Simulation summary

1. C6H16B10 [P-1]: r²SCAN+rVV10 density-of-states mass of conduction electrons 2.5 m0, effective density of states in the conduction band at 300 K 1e+20 cm^-3, E_CB2 − E_CB1 0.13 eV, hole effective mass 19 m0, effective hole mass for density of states calculations 11 m0, N_v at 300 K 9.4e+20 cm^-3
2. La6As2PSe3 [C2/m]: r²SCAN+rVV10 second-order elastic constant C11 166 GPa, second-order elastic constant C12 25.3 GPa, second-order elastic constant C13 30.0 GPa, second-order elastic constant C22 129 GPa, second-order elastic constant C23 71.0 GPa, second-order elastic constant C33 122 GPa
3. Sc6As2P3S [C2/m]: r²SCAN L* 69, CIELAB a* -1, CIELAB b* 1, C*_ab 2
4. Ra2PaP3 [C2/m]: r²SCAN+rVV10 computed band-gap energy 0.68 eV
5. CuVS3 [Pnma]: r²SCAN hull distance 81 meV per atom, energy of cohesion 4.21 eV/atom, calculated density 3.88 g cm⁻³
6. MgCoSb [P4/nmm], 121Sb Mössbauer parameters: r²SCAN isomeric shift of Sb referred to InSb 1.89 mm/s, Sb quadrupole coupling constant 4.59 mm/s, electric field gradient V_zz at Sb -10.5 ×10²¹ V/m², electric field gradient asymmetry η at the antimony nucleus 0.00
7. TlAgSrF6 [P42nm]: HSE06 computed lowest direct bandgap 2.93 eV, computed band gap including spin-orbit coupling 2.74 eV, computed lowest direct energy gap with spin–orbit effects 2.87 eV
8. BiMnCl6 [C2]: r²SCAN+U+rVV10 site-averaged Mn spin moment (incl. induced contributions) 4 μ_B
9. Sr2PtBr [P21/m]: r²SCAN+rVV10 intraband plasma frequency 2.40 eV, rms electron group velocity at E_F 4.22 ×10⁵ m/s, ρ_0λ product 38.4 ×10⁻¹⁶ Ω m², smallest principal plasma frequency 1.23 eV, max. plasma freq. 3.12 eV, electrical resistivity times electron mean free path (ρ·λ) for transport along the best axis 23.2 ×10⁻¹⁶ Ω m²
10. NbNi2Ir [Cmcm]: r²SCAN DOS at E_F 0.37 per eV per atom
11. Rb3NaW2O8 [P-3m1]: r²SCAN mean atoms-in-molecules (AIM) basin volume for Rb 25.4 Å³, mean atoms-in-molecules (AIM) basin volume for Na 8.7 Å³, mean atoms-in-molecules (AIM) basin volume for W 11.6 Å³, mean atoms-in-molecules (AIM) basin volume for O 18.8 Å³
12. Ca2CrWO6 [P-1]: r²SCAN+U density-of-states mass of conduction electrons 1.2 m0, effective density of states in the conduction band at 300 K 3.1e+19 cm^-3, energy distance to the next-lowest conduction band with the same spin orientation 0.32 eV, opposite-spin CB edge relative to the overall CB minimum 0.32 eV, hole effective mass 3.4 m0, effective hole mass for density of states calculations 5.5 m0
13. YPt2In2 [P4/nmm]: r²SCAN hyperbolic spectral bandwidth Δ(ħω) 0.00 eV, mean imaginary part of the interband dielectric function from 800 to 2500 nm 40
14. SrZn2Si2 [P21/m]: r²SCAN average Sr Bader charge 1.37 e, average Zn Bader charge 0.02 e, average Si Bader charge -0.70 e
15. CaAu6Ge2 [P4/mmm]: HSE06 computed band-gap energy 0.00 eV
16. CaNiRuP2 [I-4m2]: r²SCAN magnetic moment 0.00 μB/atom